Experimentally, GeSb2Te4 (phase not stated) has a formation enthalpy of -92 kJ/mol. Calculations on GST-124 (space group I-4m2) with DFT-LDA (remark: doubtful: it includes the strain energy of another functional's geometry) yield a heat of formation of 0.01 eV/atom.
In experiments on NbGe2 (P6222), the formation enthalpy is -20.8 kcal/mol, or -0.301 eV/atom (298 K). Calculations on niobium digermanide (space group Pnma) with MACE-MPA-0 (machine-learned potential) yield a heat of formation of -0.29 eV/atom.